periodic (001) heterostructure of alternating SrTiO3 and SrZrO3 perovskite layers, 1 and 1 cation planes in turn, stress-free, space group Pc, pseudocubic axes a ≤ b / LDA (remark: the same calculation in PBEsol on the r2SCAN+rVV10 structure missed its lab check; its symmetry isn't settled) / optical dielectric constant ε_opt (E ∥ a) 5.20 / ε∞ along b 5.20 / optical dielectric constant along the c axis 5.32